Calculations on V_As near the Al₂O₃/GaAs(001) interface (Ga-terminated GaAs) (site 7.6 Å inside GaAs from interface 1, where the upper (001) face of GaAs, terminated by cations, meets Al₂O₃, with 4 Ga nearest neighbours) with hybrid DFT (HSE06) (remark: one site in one model; a metastable level; the defect moves or rebonds away from this site; not converged with the cell's size; this method missed its lab check; includes rebonding) yield a vertical level above valence band of GaAs (charge -2 to -3) of 1.24 eV, a relaxation energy after the vertical transition (charge -2 to -3) of 0.54 eV, a vertical level above valence band of GaAs (charge -3 to -2) of 0.52 eV, a relaxation energy after the vertical transition (charge -3 to -2) of 0.18 eV and a mass-weighted displacement ΔQ between the charge states (-2/-3) of 8.1 amu^½ Å.